First-principles data

We ran DFT-LDA on an α-In2Se3-type monolayer of Ga2SeTe2 (Se-Ga-Te-Ga-Te from the bottom) (E(AbCaB) − E(polar, fourfold metal below), AbCaB with sixfold metals and centred middle anion in the polar cell) (remark: not checked against measurements; rough, as the gap is nearly or fully closed; the gap closes away from the polar form, so it's sensitive to the k-mesh) and found that its energy relative to the polar phase is 105.48 meV per 5-atom cell.
When an α-In2Se3-type Ga2Se3 monolayer (at -1% biaxial strain, in a form with sixfold metals and the middle anion off-centre, on the polar form's lattice) is calculated with DFT (PBEsol) (remark: not checked against measurements; the gap closes away from the polar form, so it's sensitive to the k-mesh), the energy relative to the polar phase is 104.34 meV per 5-atom cell.
We ran r2SCAN+rVV10 on α-In2Se3-type monolayer Ga2S2Se (S-Ga-S-Ga-Se, bottom to top) (polar form taken as the one with the 4-coordinated metal below, here a different polar stacking, AbBaC, at that form's lattice constant) (remark: not checked against measurements) and found that its energy relative to the polar phase is 7.90 meV per 5-atom cell.
When α-In2Se3-type monolayer In2SeTe2 (Te-In-Se-In-Te, bottom to top) (octahedral-metal form with centred middle anion (AbCaB), at the polar phase's lattice) is calculated with HSE06 on r2SCAN+rVV10 geometries (remark: not checked against measurements), the energy relative to the polar phase is 466.27 meV per 5-atom cell.
We ran r2SCAN+rVV10 on monolayer AlGaSeTe2 in the α-In2Se3 structure (bottom to top: Te-Al-Se-Ga-Te) (polar form taken as the one with the 4-coordinated metal below, here a different polar stacking, AbBaC, at that form's lattice constant) (remark: not checked against measurements; the gap closes away from the polar form, so it's sensitive to the k-mesh; the polar form is unstable) and found that its energy relative to the polar phase is 9.54 meV per 5-atom cell.
When monolayer AlInSSe2 in the α-In2Se3 structure (bottom to top: Se-Al-S-In-Se) (the polar form is the one with its fourfold metal below, lowest form kept from a search in a 1×1 cell, on the polar form's lattice, space group P3m1) is calculated with r2SCAN+rVV10 (remark: not checked against measurements; only roughly relaxed, and may have returned to the polar or another known form), the energy relative to the polar phase is 2.00 meV per 5-atom cell, the magnitude of ΔV across it is 1.60 V and the thickness measured from the bottom atomic plane to the top atomic plane is 6.24 angstrom.
We ran DFT (PBEsol) on α-In2Se3-type monolayer Ga2SSe2 (Se-Ga-S-Ga-Se, bottom to top) (in a form with both metals fourfold, on the polar form's lattice) (remark: not checked against measurements) and found that its energy relative to the polar phase is 71.47 meV per 5-atom cell.
When an α-In2Se3-type In2S3 monolayer (in a form with sixfold metals and the middle anion off-centre, on the polar form's lattice) is calculated with DFT (PBEsol) (remark: not checked against measurements), the energy relative to the polar phase is -27.46 meV per 5-atom cell.